Calculated properties

formula, space group, system, theory, remark, result
"hydroxylated m-ZrO2(-111), bridging OH coverage 4.5 nm⁻²", -, "reaction O-H* + MoCl5 → O-MoCl4* + HCl at a full inhibitor layer of bis(dimethylamino)dimethylsilane (bound by SiMe2(NMe2)2 + H* → SiC4H12N* + C2H7N; 2.3 per nm²), less one molecule per cell,, lateral cell area 1.33 nm², under 10 Pa of gas", transition-state theory on rev-vdW-DF2//r2SCAN+rVV10, not checked against measurements; with estimated vibrations, "Arrhenius activation energy Ea with the adsorbed state as initial state, T = 400 °C 1.58 eV; log10 of the rate constant from the adsorbed state in s⁻¹ at 400 °C 1.8; log10 of the reverse rate constant in s⁻¹ at 400 °C 4.1; log10 of the reaction probability at 400 °C 0.0"
gas-phase DEA reaction SOF3 + e⁻ → SF3 + O⁻, -, -, CCSD(T)//ωB97X-D3(BJ), not checked against measurements, thermochemical onset at 0 K 2.60 eV
ordered Hf0.5Zr0.5O2, Pc, "W-on-Hf substitution, total spin moment of 1 μB in the +1 charge state and 2 μB in the 0 charge state", DFT (r2SCAN), such energies were too low in their lab check, "vertical luminescence energy for conduction-band electron capture, initial defect charge +1 0.86 eV; vertical photoionization energy for electron emission from charge state 0 2.56 eV"
"Ca+Zr co-substituted rocksalt Al0.75Sc0.25N (cation-site fractions: 2.08% Ca, 2.08% Zr)", -, "0 GPa, Al34Sc12ZrCaN48 quasirandom supercell, single configuration", DFT (r2SCAN), not checked against measurements, a-axis lattice constant 4.210 angstrom
Al(CH3)2Cl·(CH3)2NNH2 adduct preceding gas-phase protolysis to Al(CH3N(CH3)NH)(CH3)2 and HCl, -, spin multiplicity 1, PBE0-D3(BJ)//ωB97X-D3(BJ), not checked against measurements, relative enthalpy ΔH at 298 K (isolated reactants taken as zero) -129.7 kJ mol⁻¹
antipolar orthorhombic (Pbca) ZrO2 co-doped with 3.12 cat.% In and 3.12 cat.% Ta, -, "0 GPa, Zr30InTaO64 quasirandom supercell, single configuration", HSE06 on r2SCAN+rVV10 geometries, not checked against measurements, highest occupied state relative to that of the ferroelectric Pca2_1 phase (anion alignment) -0.12 eV; conduction band minimum relative to that of the polar Pca21 phase (aligned at the anions) -0.13 eV
amorphous InGaZnO4 of low density (5.24 g/cm³), -, "O atom (bonded to 2 In and 1 Zn; 3.15 Å from the defect) at an O vacancy (charge 0; the missing O was bonded to 1 In and 2 Zn; nearest metals Zn at 1.6 Å, In at 1.8 Å, Zn at 2.1 Å, Zn at 3.8 Å and In at 4.0 Å)", LAK on r2SCAN geometries, such values missed their lab check; a learned potential made the glass, nuclear quadrupole coupling constant C_Q of ¹⁷O 6.20 MHz
C14 CdCu2, -, geometry optimized at the r²SCAN level, LAK + Boltzmann transport with a constant mean free path, the same calculation in r2SCAN missed its lab check, apparent carrier density 1/(e·abs(⟨RH⟩)) at 295 K 9.44 ×10²² cm⁻³; Hall mobility per nm of mean free path at 295 K 0.685 cm2/V·s
H-Si(110) surface with each top Si atom singly terminated, -, "etch step (*Si)(*SiH)2SiF + F2(g) → (*Si)(*SiH)SiF2 + *SiHF (F2 breaking the Si-Si chain bond), 1.25 nm² surface cell", HSE06-D3(BJ)//r2SCAN+rVV10 with a CCSD(T) cluster correction, not checked against measurements; the molecule's second half may instead land elsewhere or escape, E_rxn (product minus isolated reactants) -7.11 eV
"surface-bound MoF4 on (001)-oriented, Mo/N-terminated beta-phase Mo2N", -, -, rev-vdW-DF2, -, nearest-neighbor distance from adsorbate Mo to surface Mo 2.76 angstrom; shortest adsorbate-to-substrate F–Mo bond distance 2.11 angstrom; longest molybdenum-fluorine bond length in the adsorbate 2.03 angstrom
wurtzite Al0.75Sc0.25N with La on 16.7% of the cation sites, -, "(0001) film at -2% biaxial strain, one quasi-random Al28Sc12La8N48 cell, single domain", r2SCAN+rVV10, not checked against measurements, stiffness matrix element C11 222 GPa; stiffness matrix element C12 138 GPa; stiffness matrix element C13 116 GPa; stiffness matrix element C33 250 GPa; stiffness matrix element C44 54 GPa
pseudomorphic Co on Nb(110), -, -, r2SCAN+rVV10, -, lower principal misfit strain (positive if stretched) (against its own hcp (0001)) 9.1 %; higher principal misfit strain (positive if stretched) (against its own hcp (0001)) 33.7 %; biaxial misfit strain relative to bcc (110) at equal atomic volume (tensile positive) 19.3 %